Computed values

Q: What does GGA-PBEsol give for Li2O (space group Fm-3m)?
A: The calculated band gap is 4.86 eV.
As measured, it has a band gap of 8.0 eV (single crystal).

Task: estimate the r²SCAN+rVV10 result for Al_Ga (4-fold site) in intermetallic Ba₂Au₄ZnGa₃ (space group C222) (1 in 9).
Answer: substitutional energy 0.01 eV